Calculated properties

an unsupported GaN(100) film (NaCl structure, Fm-3m, 4 cation layers) (pristine surface) was studied in HSE06 on r2SCAN+rVV10 geometries (remark: not checked against measurements; the k-mesh can miss a band edge), where its mean ionization potential (IP) of the top and bottom surfaces equals 5.12 eV, its EA (average of both surfaces) equals 3.66 eV and its calculated band-gap energy (counting any surface states) equals 1.45 eV.

a free-standing HfO$_{2}$ slab (parent phase: tetragonal P42/nmc, orientation: (100), cation layers: 5) (indices defined for lattice constants 3.6, 3.6, 5.2 Å, nothing adsorbed) was studied in HSE06 on r2SCAN+rVV10 geometries (remark: this method missed its lab check; the k-mesh can miss a band edge), where its IP (bulk VBM, average of both sides) equals 6.84 eV.

Within one-shot HSE06 on r2SCAN+rVV10 orbitals and geometries, a free-standing (111) slab of monoclinic (P21/c) Hf$_{0.5}$Zr$_{0.5}$O$_{2}$ with 6 cation layers (Hf/Zr/Hf/Zr plane sequence, bare faces) (remark: not checked against measurements; the k-mesh can miss a band edge) is found to have a mean ionization potential (IP) of the top and bottom surfaces of 7.88 eV, an EA (average of both surfaces) of 2.47 eV and a calculated band-gap energy (counting any surface states) of 5.41 eV.

a freestanding anatase (I41/amd) TiO$_{2}$ (110) slab with 18 cation layers (pristine surface) was studied in r2SCAN+rVV10 (remark: not checked against measurements; the k-mesh can miss a band edge), where its mean ionization potential (IP) of the top and bottom surfaces equals 7.26 eV, its EA (average of both surfaces) equals 4.66 eV and its calculated band-gap energy (counting any surface states) equals 2.60 eV.

an isolated slab of 2 cation layers cleaved from bulk rutile GeO$_{2}$ (P42/mnm) along the (110) plane (pristine surface) was studied in HSE06 on r2SCAN+rVV10 geometries (remark: not checked against measurements; the k-mesh can miss a band edge), where its mean ionization potential (IP) of the top and bottom surfaces equals 9.34 eV, its EA (average of both surfaces) equals 5.62 eV and its calculated band-gap energy (counting any surface states) equals 3.72 eV.

a free-standing (100) slab of polar orthorhombic (Pca21) ZrO$_{2}$ with 6 cation layers (polarization along c, H$_{2}$O adsorbed on both sides, 4 per side per 26 Å² surface cell) was studied in one-shot HSE06 on r2SCAN+rVV10 orbitals and geometries (remark: this method missed its lab check; some molecules are loosely bound and turn easily; sensitive to the arrangement of H; the k-mesh can miss a band edge), where its ionisation energy I from bulk E$_{v}$ at the face with higher E$_{vac}$ equals 8.02 eV and its ionization energy (IE) from the bulk VBM to the lower of the two faces' vacuum levels equals 6.46 eV.

Within one-shot HSE06 on r2SCAN+rVV10 orbitals and geometries, a free-standing (101) film of 6 cation layers cut from tetragonal (P42/nmc) HfO2 (indexed on a 3.6 × 3.6 × 5.2 Å cell, bare, doped with 1 Mg for Hf and 1 O vacancy per 45 Å² cell, dopants in the middle layers) (remark: not checked against measurements; includes the doped film's leaving its phase; the k-mesh can miss a band edge) is found to have an ionization energy of the surface with the higher vacuum level of 7.36 eV, a lower of the two faces' vacuum levels minus the valence band edge energy of 7.22 eV, an electron affinity (E$_{vac}$ − E$_{C}$), higher-E$_{vac}$ face of 1.92 eV, an EA (lower-vacuum-level face) of 1.79 eV and a calculated band-gap energy (counting any surface states) of 5.44 eV.

a free-standing (001) slab of polar orthorhombic (Pca21) ZrO$_{2}$ with 6 cation layers (polar axis along c, 1×2 supercell (53 Å²) with 2 OH⁻ adsorbed on the positive surface and 2 H⁺ on the negative surface, 2 Al substituting for Zr and 1 oxygen vacancy, dopants in the outermost cation layer of the negative polar surface) was studied in r2SCAN+rVV10 (remark: not checked against measurements; includes a lasting rearrangement of the host; sensitive to the arrangement of H; the k-mesh can miss a band edge), where its ionization energy at the positive polar face equals 6.71 eV, its ionization potential (IP) of the negative polar face equals 6.82 eV, its P+ surface electron affinity equals 2.66 eV, its E$_{ea}$ (negatively polarised face) equals 2.76 eV and its calculated band-gap energy (counting any surface states) equals 4.05 eV.